Computed values

FePaO4 [I41/amd] by r2SCAN+U -> bulk modulus 199 GPa
LiCuO2 [Pmmn] by r2SCAN -> net moment 0.0 μB/atom
Ca1 O4 S1 [Fmm2, #42], gap: HSE06, wavelength: 589, thickness: 500 by r2SCAN with independent particles and HSE06's gap, where absorption reaches 1 per μm (remark: by direct transitions alone, 0.86 eV above the indirect gap) -> photon energy at which absorption reaches 1 per μm 8.87 eV
ordered Na₂.₅Li₀.₅Sb [P6̄m2, #187] by a fit to the RPA's screening (on r2SCAN's bands) -> inverse range of the screening 0.98 Å⁻¹
Bi1 Se2 Tl1 [R3̄m, #166] by r2SCAN+rVV10 -> volume 29 Å³/atom
La1 Rh5 [P6/mmm, #191] by r2SCAN -> density 10.48 g/cm³, cohesive energy 5.52 eV/atom, states at Fermi level 1.15 per eV per atom
Be1 K1 P1 [P2₁3, #198] by r2SCAN -> calculated band gap 1.7 eV
Fe1 La1 O4 [Cmc2₁, #36] by r2SCAN+U -> volume 12 Å³/atom
Cr1 P1 Se3 [C2/m, #12] by PBE -> volume 25 Å³/atom
As1 La1 S1 [Pnma, #62] by HSE06 -> energy of formation -1.8 eV/atom
SrLu2ThO6 [P-3m1] by r2SCAN -> net moment 0.0 μB/atom
Cr1 F1 Fe1 O4 [C2/c, #15] by r2SCAN+U -> largest atomic moment 3.99 μB, magnetisation 0.00 T, lead of parallel spins over the best other order -79 meV per magnetic atom